When TlTm(SO4)2 (C2/m) is calculated with DFT-r2SCAN, the mean atomic volume is 16.7 A^3/atom.
We ran DFT-r2SCAN on ordered Ta2.5Nb0.5Ir (P-4m2) and found that its B0 is 256 GPa.
We ran r2SCAN + spin-orbit coupling on Fr5AgO2Se (P4/mmm) and found that its valence-band spin-splitting energy is 0.00 meV, its valence-band spin-splitting strength αv is 0.00 eV Å, its conduction-band spin splitting Δc is 0.00 meV and its coefficient α of the linear-in-k spin splitting in the conduction band is 0.00 eV Å.
When LiAcO(TeO3) (P2_1/m) is calculated with r2SCAN shifted to the HSE06 gap, the refractive index at 589 nm in a direction 12° from the a axis is 1.94, the refractive index at 589 nm for light polarized along b is 2.05 and the principal refractive index at 589 nm (axis inclined 34° to c) is 2.12.
We ran DFT-r2SCAN on YIrGa5 (P4/mmm) and found that its plasma energy ħω_p is 5.03 eV, its rms electron group velocity at EF is 8.17 ×10⁵ m/s, its resistivity–mean free path product (ρλ) is 16.7 ×10⁻¹⁶ Ω m², its smallest principal plasma frequency is 4.35 eV, its Drude plasma energy (maximum over directions) is 5.34 eV and its resistivity–mean free path product along the best axis is 14.7 ×10⁻¹⁶ Ω m².
When Sc2Hf (Cm) is calculated with DFT-r2SCAN, the formation enthalpy is 0.04 eV/atom.
When RbKSr2Bi2 (P4mm) is calculated with r2SCAN+rVV10, the formation enthalpy is -0.84 eV/atom.
We ran DFT-r2SCAN on ordered Zr0.5Ti0.5Au2 (P4/mmm) and found that its DOS at EF is 0.35 per eV per atom.